Crystal, System, Method, Remark, O 1s BE shift (initial state only) vs. mean O BE of the defect-free film [eV]
amorphous InGaZnO4, "O atom (neighbours Ga at 1.82 Å (which has 4 O), Zn at 1.93 Å (4 O), In at 2.11 Å (5 O)), defect-free, quenched sample 4", DFT-r2SCAN, not checked against measurements; a learned potential made the glass, -0.17